## K4Ge2O[B4O8(OH)]2 (C2/c, no. 15)
r2SCAN results
electron effective mass m_n* (density of states): 0.76 m_e
effective DOS N_c (T = 300 K): 1.7e+19 cm^-3
energy separation to the next conduction band: 0.05 eV
hole effective mass m_h*: 23 m_e
m_dh*: 15 m_e
valence band effective density of states N_v at room temperature: 1.5e+21 cm^-3

## BaSiH6 (R-3m, no. 166)
r2SCAN results
distance between the nearest silicon and hydrogen atoms: 1.59 angstrom
distance between the nearest barium and hydrogen atoms: 2.71 angstrom

## Rb2Na2SiO4 (Pbca)
HSE06 results
calculated minimum vertical gap between the valence and conduction bands: 4.81 eV
calculated SOC-corrected band gap: 4.81 eV

## iron phosphide (FeP3) (P-1, no. 2)
r2SCAN results
K/G: 1.13
longitudinal speed of sound: 8.60 km s⁻¹
speed of sound (transverse waves): 5.48 km s⁻¹
mean sound speed: 6.03 km s⁻¹
Debye temperature (Θ_D): 750 K
minimum lattice thermal conductivity κ_min: 1.9 W/m-K

## C4H3KN2O4 (C2/c, no. 15)
r²SCAN+rVV10 results
hole mass 37° off the ab-plane normal: 6.9 m_e
hole effective mass along the b axis: 20 m_e
hole effective mass at 37 degrees from the crystallographic a direction: 48 m_e

## PtGeAs (Pbca, no. 61)
r2SCAN results
electron effective mass m_n* (density of states): 1.7 m_e
effective DOS N_c (T = 300 K): 5.5e+19 cm^-3
energy separation to the next conduction band: 0.00 eV
hole effective mass m_h*: 0.23 m_e
m_dh*: 0.28 m_e
valence band effective density of states N_v at room temperature: 3.7e+18 cm^-3

## HfPd4Au3 intermetallic (P4/mmm, no. 123)
r2SCAN results
shear modulus: 59.8 GPa
elastic modulus (E): 161 GPa
Poisson's ratio ν: 0.35
D_calc: 15.2 g/cm3
incompressibility K: 174 GPa
universal anisotropy factor A_U: 0.61

## CeNCl (P4/nmm, no. 129)
r2SCAN results
Ce 5d orbital occupancy per atom: 1.8
VBM-referenced center of mass of the occupied Ce 5d partial DOS: -2.83 eV
Ce 4f orbital occupancy per atom: 1.0
VBM-referenced center of mass of the occupied Ce 4f partial DOS: -0.87 eV
N 2p orbital occupancy per atom: 3.7
VBM-referenced center of mass of the occupied N 2p partial DOS: -1.36 eV

## TlAgNpCl6 (P-31c)
r²SCAN+rVV10 results
electron band mass: 31.00 m_e

## Tl5Te2Br (I4/mcm, no. 140)
r²SCAN+rVV10 results
electron effective mass m_n* (density of states): 0.25 m_e
effective DOS N_c (T = 300 K): 3.1e+18 cm^-3
energy separation to the next conduction band: 0.64 eV
hole effective mass m_h*: 0.24 m_e
m_dh*: 0.23 m_e
valence band effective density of states N_v at room temperature: 2.7e+18 cm^-3

## bismuth manganese iron oxide (Bi2MnFeO6) (P1, no. 1)
r²SCAN+U results
principal component of the electric field gradient at the manganese site: -3.17 ×10²¹ V/m²
Mn quadrupolar asymmetry parameter η_Q: 0.79
magnitude of C_Q(Mn): 25.3 MHz
Mn NQR frequency ν_NQR (highest line): 6.93 MHz
principal component of the electric field gradient at the iron site: -3.13 ×10²¹ V/m²
Fe quadrupolar asymmetry parameter η_Q: 0.72

## ordered ScGe0.5Si0.5 (P2_1/m, no. 11)
r2SCAN results
volume per atom: 18.6 Å3/atom

## Mn3Cr3Te2O16 (P1)
r²SCAN+U shifted to the HSE06 gap results
long-wavelength index of refraction: 2.29
clamped-ion dielectric permittivity ε(∞): 5.25
589 nm refractive index: 2.58
long-wavelength Δn: 0.158
Δn at 589 nm: 0.316
photon energy at which the direct absorption coefficient reaches 1 μm⁻¹: 1.68 eV

## scandium rhodium selenide (Sc7Rh2Se2) (Imm2, no. 44)
r2SCAN results
λ at the reflectance dip: 470 nm
reflectance R(λ_dip): 33 %

## RbCdHfF7 (Cmcm)
r²SCAN + SOC results
VB spin splitting: 0.00 meV
spin-splitting coefficient α_VB: 0.00 eV Å
spin-splitting energy ΔE (CB): 0.00 meV
CB spin-splitting coefficient α: 0.00 eV Å

## K2TiOSe2 (C2/m)
r²SCAN+rVV10 shifted to the HSE06 gap results
long-wavelength index of refraction: 1.99
clamped-ion dielectric permittivity ε(∞): 3.96
589 nm refractive index: 2.11
long-wavelength Δn: 0.356
Δn at 589 nm: 0.457
Abbe number: 9.6